Computed values

[r2SCAN+rVV10] Si(111) with one H on each top Si atom, etch step (*Si)3SiH + HF(g) + HF(g) → (*Si)3SiF + HF(g) + H2(g) (HF replacing H, with a second HF as the proton's relay), 1.15 nm² supercell: difference in zero-point energy between the transition state and the adsorbed state (TS minus adsorbed) = -0.11 eV, ZPE correction to the transition-state energy (vs. separated reactants) = 0.01 eV, ZPE correction to the co-adsorption energy of the two molecules in the pre-reaction state = 0.11 eV, ΔZPE of reaction (separated reactants → separated products) = -0.12 eV
[r2SCAN+rVV10] α-cristobalite SiO2(101) with 4.9 single silanols per nm², reaction O-SiMe2(NMe2)* → O-SiHMe2* + MeN=CH2 (β-hydride elimination; following O-H* + SiMe2(NMe2)2 → O-SiMe2(NMe2)* + HNMe2; the grafted Si is bonded to one O of the surface), 1.63 nm² cell: ΔZPE‡ = -0.17 eV, zero-point vibrational contribution to the energy of reaction to the separated products = -0.20 eV
[r2SCAN+rVV10] Si(001)-(2×1)-H surface, reaction Si2H6(g) + H* → SiH3* + SiH4(g) (exchange with a surface group; the two bonds swap partners) at a surface Ge atom next to Ge, 2.36 nm² supercell: ZPE shift of the forward reaction barrier, from the adsorbed state = -0.05 eV, ZPE correction to the transition state energy, referenced to the separated reactants = -0.01 eV, ZPE shift of the initial-state adsorption energy (before reaction) = 0.04 eV, ΔZPE of reaction (separated reactants → separated products) = 0.00 eV